PBE+D3 predicts that Al$_2$In$_2$BiAs$_2$Sb [Pmm2] (-1% uniaxial strain along [010]) has an atomic volume of 29 Å3/atom.
HSE03 predicts that a two-dimensional (2D) nanosheet of VCl$_3$ (remark: not the ground state) has a total magnetic moment per atom of 0.0 μB per atom.